Computed values

Crystal & Symmetry & Theory & Result \\
\hline
VMo2B4 & Immm & r²SCAN & average net Bader charge per V atom 1.33 e; average net Bader charge per Mo atom 0.71 e; average net Bader charge per B atom -0.69 e \\
ScPdSn & P-62m & r²SCAN & density of states at the Fermi level with spin-orbit coupling 0.29 per eV per atom \\
TlCuHfSe3 & Cmcm, no. 63 & r2SCAN+SOC & spin splitting of the valence band 0.00 meV; k-linear spin-splitting coefficient of the valence band 0.00 eV Å; conduction-band spin splitting Δ_c 0.00 meV; conduction-band spin-splitting coefficient α 0.00 eV Å \\
CaNi2Sb2 & I4/mmm, no. 139 & r²SCAN & reflectance trough wavelength 460 nm; reflectance at the dip 34 % \\
KCo5S8 & C2/m & r²SCAN & mean K Bader volume 20.0 Å^3; mean Co Bader volume 9.1 Å^3; mean S Bader volume 20.0 Å^3 \\
Ba2Pd3P & Pmm2 & r²SCAN & n(Ba 5p) per atom summed over filled states 6.0; centroid of the occupied Ba 5p PDOS (E_F = 0) -13.38 eV; n(Pd 4d) per atom summed over filled states 9.5; centroid of the occupied Pd 4d PDOS (E_F = 0) -2.65 eV; n(P 3p) per atom summed over filled states 4.1; centroid of the occupied P 3p PDOS (E_F = 0) -2.90 eV \\
Y4GaPS2 & P2/m, no. 10 & r²SCAN & free-carrier plasma energy without interband screening 2.60 eV; lowest of the three principal unscreened plasma energies 2.52 eV; position of the lowest plasmon resonance 16.44 eV; solar absorptance of an opaque sample 58 %; daylight transmittance of a 10 nm film 47 %; hyperbolic bandwidth 0.00 eV \\
Lu5Zr3Ni16As12 & P-62m, no. 189 & r²SCAN & centroid of the occupied Ni 3d PDOS (E_F = 0) -2.15 eV; n(As 4s) per atom summed over filled states 1.5; centroid of the occupied As 4s PDOS (E_F = 0) -12.55 eV; n(As 4p) per atom summed over filled states 3.9; centroid of the occupied As 4p PDOS (E_F = 0) -4.83 eV \\
Sc2ZnIn3 & Fmmm, no. 69 & r²SCAN & volume 21.2 Å^3/atom \\
CaPd4SnP2 & P4/mmm, no. 123 & r²SCAN & reflectance trough wavelength 450 nm; reflectance at the dip 32 % \\
TiTa2Cr & P4/mmm, no. 123 & r²SCAN & magnitude of e²qQ/h at the Ta site 251 MHz; max. NQR freq. (Ta) 53.9 MHz; principal component of the electric field gradient at the chromium site 0.44 ×10²¹ V/m²; Cr-site field-gradient asymmetry parameter 0.00; magnitude of e²qQ/h at the Cr site 1.60 MHz; max. NQR freq. (Cr) 0.798 MHz \\
Cs2NaGaCl6 & P-3m1 & r2SCAN+rVV10 & effective mass of electrons in the (001) plane 0.62 m0; c-axis electron effective mass 1.9 m0 \\